Compound  Space group  Functional  Calculated E_gap [eV]  expt.
BeRbP  No. 12  HSE06  2.71  -
Li2ThSe3  R3  HSE06  3.45  -
wurtz-kesterite ZnLi₂GeSe₄  -  r2SCAN+rVV10  2.27  band gap 2.5 eV (monoclinic, approximate value)
FePS  P21/c  HSE06  1.19  band gap 0.25 eV (arsenopyrite type, ceramic, thermal gap, from data above 500 K, resistivity versus temperature)
MgTl₂F₄  No. 139  HSE06  4.69  -
Ga₂BeMgTe₅  No. 1  r2SCAN  1.76  -
Cu₃K₃Si₂O₇  No. 155  r2SCAN  2.47  -
Ni₄Zr₃As₄  No. 121  r2SCAN  0.68  -
BeFe  No. 194  r2SCAN  0.00  -
BiTlF₄  No. 26  HSE06  4.88  -
La₂BrCl₂  No. 12  DD-r2SCANH with spin-orbit coupling  0.91  -
Ga₄Yb  No. 12  r2SCAN  0.00  -